{"compound": "Al8AsN4P2Sb", "space_group": "Cm", "method": "r²SCAN", "crystal density [g/cm³]": 3.586, "mean nearest-neighbour distance [angstrom]": 2.093, "unit-cell parameter a [angstrom]": 29.18, "b [angstrom]": 3.083, "c-axis length [angstrom]": 5.503, "conventional unit-cell parameter β [°]": 96.98}